Computed values

We ran HSE on wurtzite-type AlN with calcium substituted on 4.17% and silicon on 4.17% of the cation sites (σ = 0, monodomain, single SQS configuration, Al44Ca2Si2N48) (remark: the same calculation in r2SCAN+rVV10 missed its lab check) and found that its piezoelectric coefficient d33 is 5.6 pm/V, its piezoelectric coefficient d31 is -2.3 pm/V, its piezoelectric coefficient d15 is -3.0 pm/V and its thin-film piezoelectric coefficient d33,f along c, substrate-clamped is 4.17 pm/V.